In3Al2As3P2 (Cm) by r2SCAN meta-GGA => mean distance from As to its nearest neighbour 2.460 Å